At the DFT (r2SCAN) level, monoclinic Ni<sub>11</sub>Ir<sub>2</sub>B<sub>12</sub> [#12] shows a density of 9.18 g/cm³, a cohesive energy of 5.80 eV/atom and a states at Fermi level of 0.323 per eV per atom.
At the DFT (r2SCAN) level, rhombohedral Nb<sub>7</sub>C<sub>6</sub> [#148] shows a highest vibration at Γ, without the longitudinal shift of 665 cm⁻¹.